Computed values

| formula | case | functional | remark | result |
|---|---|---|---|---|
| amorphous InGaZnO₄ with 6.9 OH groups/nm² | F atom (in a molecule with no bond to the surface; bonded to Xe; accepting an H bond from O; one of 2 alike) of intact adsorbed XeF2, adsorbate coverage of 0.86 per nm² | r²SCAN on r²SCAN+rVV10 geometries | one small patch, and a learned potential made the glass; the surface is metastable, as it has a lower form; at best metastable, as a reacted form is lower | Bader charge on F in the ground state -0.60 e |
| bare Ge(100), with buckled dimers (p(2×2)) | F atom (bonded to Ge of the surface; F-surface Ge 1.77 Å) of reacted SF4 (split into F2S (on Ge) and 2 × F (on Ge)), coverage 0.78 per nm² | r²SCAN on r²SCAN+rVV10 geometries | other products may be lower | Bader charge on F in the ground state -0.73 e; Bader charge of F with the core hole (hole charge included) -0.01 e; gain in QTAIM electron population of the adsorbate due to the core hole (exaggerates the charge transfer) 0.27 |
| m-zirconium(IV) oxide | interstitial F adjacent to Ga at the Zr position (Fᵢ–Ga_Zr), charge -2, on the O site with 3 Zr at 2.05 to 2.16 Å, atom: F with 3 Zr at 2.17 to 2.46 Å, 7 O at 2.38 to 2.80 Å and 1 Ga at 2.69 Å, part of the defect | r²SCAN | - | ground-state Bader charge of F -0.80 e |